Formula; Space group; Functional; Mean atomic volume [Å^3/atom]
Mo3S2Te4; P3m1; rev-vdW-DF2; 22.6